Computed values

Task: estimate the PBEsol on HSE06 geometries result for a B substitutional on Al complexed with a S substitutional on N in wurtzite aluminum nitride (charge 0, spin 1/2, about Cs symmetry, nucleus: Al with 4 N at 1.86 to 1.90 Å, 4.81 Å from the atom with the most spin, mean of 2 alike) (remark: this charge is never the stable one; the isotropic part lacks core polarization).
Answer: isotropic component of the aluminum-27 hyperfine interaction 25.4 MHz and ²⁷Al anisotropic hyperfine constant b (A∥ = a + 2b) 0.73 MHz

Q: What does PBEsol on HSE06 geometries give for F on O's site next to La on Al's site in alpha-Al2O3 (R-3c) (charge 0, spin 1/2, about C1 symmetry, nucleus: Al with 5 O at 1.81 to 2.03 Å, with the most spin) (remark: this charge is never the stable one; the isotropic part lacks core polarization)?
A: The isotropic component of the aluminum-27 hyperfine interaction is 661 MHz and the ²⁷Al anisotropic hyperfine constant b (A∥ = a + 2b) is 27.1 MHz.